1. reaction Ir(MeCp)(chd)* → Ir(chd)* + (MeCp)* on Ir(111), chd: 1,3-cyclohexadiene: harmonic transition-state theory on rev-vdW-DF2 (remark: this method missed its lab check on barriers; the path may rise further; only an estimate, as no saddle converged) log10 of the forward rate constant in s⁻¹ (200 °C) 9.7, log10 of the forward rate constant in s⁻¹ (300 °C) 10.1, log10 of the forward rate constant in s⁻¹ (400 °C) 10.4, log10 of the backward rate constant in s⁻¹ (300 °C, per site at unit coverages) -15.3, log10 of the reaction probability per collision from the gas (300 °C) 0.0